Calculated properties

- Ge2Si9C (P3m1), +1.6% biaxial strain parallel to (0001): DFT (PBEsol) lattice constant a 3.810 Å, lattice constant c 18.57 Å, density 2.916 g/cm³, mean distance to the nearest neighbour 2.270 Å, shortest distance from Si to its first shell of neighbours 1.922 Å, longest distance from Si to its first shell of neighbours 2.429 Å